Computed values

A surface Al atom (bonded to F and 3 N; 1.7 Å below the adsorbate-free surface's top heavy atom) beside intact adsorbed BCl3 on (0001) surface of AlN with three fluorine atoms for every four outermost aluminum atoms (coverage = 1.00/nm2) was studied in r²SCAN ΔSCF on r²SCAN+rVV10 geometries (remark: its lab check passed, but had no case like this; the slab has an unscreened polarization field; the slab's own field lowers the top's lines by roughly 0.55 eV against the substrate's; its calibration, in a metal, may not carry over; a bond of the surface opens), where its Al 2p3/2 binding energy (referenced to the vacuum level of the adsorbate-free surface, calibrated to one measured line) equals 79.71 eV.